Calculated properties

When the copper (111) facet at a temperature of 165 °C, a pressure of 100 Pa and a strain of −1% is calculated with RPBE, the lowest second-layer exchange energy is 0.00 eV, the O + H barrier height is 1.05 eV and the activation energy for OH + H is 0.92 eV.

When the (2-1-11) ScHf10N12 surface (P-31m) is calculated with r2SCAN meta-GGA, the vacuum work function is 3.42 eV.

When the (11-1) surface of NaN3 (C2/m) is calculated with r²SCAN+rVV10, the γ_surf is 0.24 J/m^2.

When the H interstitial (H_{i}) in Mg2BiI (I-42d) is calculated with the study of a defect (r²SCAN+rVV10, against HSE06's band edges, with one trapped carrier's self-interaction removed), the formation energy of the defect with the Fermi level at mid-gap, under growth conditions that favour it is 1.09 eV.

When ThSb (Pm-3m) is calculated with r2SCAN meta-GGA, the mass per unit volume is 10.09 g/cm3, the energy of cohesion is 5.18 eV atom⁻¹ and the DOS(EF) is 0.498 per eV per atom.

We ran vdW-DF-cx on strontium hydride iodide (P4/nmm) and found that its net spin moment is 0.00 μB/atom.

We ran HSE06 hybrid DFT on NaBaP7 (P21/m) and found that its computed direct band gap is 2.40 eV.

When KLuTiO4 (Pnma) is calculated with r2SCAN meta-GGA, the formation energy per atom is -3.20 eV atom⁻¹.

We ran DFT (PBEsol) on LaZnGa (P63/mmc) and found that its mass per unit volume is 6.76 g/cm3 and its DOS(EF) is 0.62 per eV per atom.

When a solid solution of 45 mol% WS2 in MoS2, Nb-doped at a level of 10^20.7 cm⁻³, after growth at 1100 °C with anion share 0.8 is calculated with VASP (PBEsol with hybrid band edges), the log10 of the hole concentration in cm⁻³ is 20.70, the acceptor depth is 0.181 eV, the log10 of the solid solubility limit in atoms/cm³ is 20.50 and the supersaturation of the dopant is 0.145 eV.

When UNpO6 (Fmmm) is calculated with r2SCAN meta-GGA, the computed bandgap is 1.55 eV.

We ran r²SCAN+rVV10 on WO3 (I-42d) and found that its net spin moment is 0.00 μB/atom.

We ran RPBE on the (110) L21 Ni2ZnGe surface and found that its activation barrier Ea for dissociating gaseous H2 on the surface, calculated with the RPBE functional is 0.43 eV, its RPBE energy of the H2 dissociation transition state relative to the gas-phase molecule and clean surface is 0.43 eV and its dissociative chemisorption energy of H2 with fragments on neighbouring sites at the RPBE level is 0.05 eV.

When CaTbAl6 (P-6m2) is calculated with r2SCAN meta-GGA, the cell volume per atom is 20.1 Å³/atom.

When lead chloride iodide (P-3m1) is calculated with HSE06 hybrid DFT, the computed direct band gap is 3.32 eV.

We ran VASP (PBEsol with hybrid band edges) on 700 °C-grown Ge with 10^20.29/cm³ Ga doping (remark: in holes, at the solubility limit) and found that its log10 doping limit (cm⁻³) is 20.49.

When Si: the Si(001) surface with 1 As, 1 Si and 2 H added, structure ce8c2a is calculated with our DFT code (PBEsol), the energy change from the start is -0.66 eV.

We ran r2SCAN meta-GGA on the (111) C15 NaPt2 surface and found that its vacuum work function is 3.38 eV.

We ran r2SCAN meta-GGA on Ti2NbC3 (P-3m1) and found that its mass per unit volume is 5.91 g/cm3, its energy above the convex hull of competing phases is 10 meV per atom, its energy of cohesion is 7.33 eV atom⁻¹ and its DOS(EF) is 0.26 per eV per atom.

We ran r2SCAN meta-GGA on the (100) Ti5CuSb2 surface (I4/mcm) and found that its vacuum work function is 4.30 eV.

When B11 TiCu is calculated with DFT (PBE), the net spin moment is 0.00 μB/atom.

We ran GW (G₀W₀@r²SCAN) on Ta2N3F (C2/m) (start: r²SCAN) and found that its computed bandgap is 3.03 eV.

We ran DFT (PBE) on the (0001) surface of LiPt (P63/mmc) and found that its γ_surf is 1.17 J/m^2.

When LaThPbSb (Pmm2) is calculated with DFT (PBEsol), the cell volume per atom is 33.0 Å³/atom.